hexagonal GaN, beryllium–cadmium defect pair (Be_{Ga}–Cd_{Ga}) by DFT-r2SCAN → metastable acceptor level (−/0) above Ev 0.17 eV
baddeleyite-type HfO2, magnesium–lithium defect pair (Mg_{Hf}–Li_{i}) by DFT-r2SCAN (remark: the host may rearrange around Mg_Hf–Li_i(+1)) → metastable donor level (0/+) above Ev 0.20 eV
monoclinic O2Zr in P2_1/c, calcium–hafnium defect pair (Ca_{Zr}–Hf_{Zr}) by DFT-r2SCAN (remark: the host may rearrange around Ca_Zr–Hf_Zr(0)) → metastable acceptor level (−/0) above Ev 0.75 eV
α-Al2O3 in R-3c, interstitial copper (Cu_{i}) by PBE0 (remark: the host may rearrange around Cu_i(-1)) → metastable acceptor level (−/0) above Ev 7.14 eV
alpha-quartz O2Si, zirconium–hydrogen defect pair (Zr_{Si}–H_{i}) by DFT-r2SCAN → metastable donor level (0/+) above Ev 4.68 eV, metastable acceptor level (−/0) above Ev 3.31 eV
hexagonal La2O3 in P-3m1, aluminum–zirconium defect pair (Al_{La}–Zr_{La}) by DFT-r2SCAN → metastable donor level (0/+) above Ev 4.04 eV, metastable acceptor level (−/0) above Ev 3.81 eV
zinc-blende AsGa, silicon–tellurium defect pair (Si_{Ga}–Te_{As}) by DFT-HSE06 → metastable donor level (0/+) above Ev 0.87 eV, metastable donor level (0/+) below Ec 0.48 eV
4H-CSi, aluminum–fluorine defect pair (Al_{Si}–F_{C}) by DFT-r2SCAN → metastable double donor level (+/2+) above Ev 1.12 eV, metastable donor level (0/+) above Ev 1.01 eV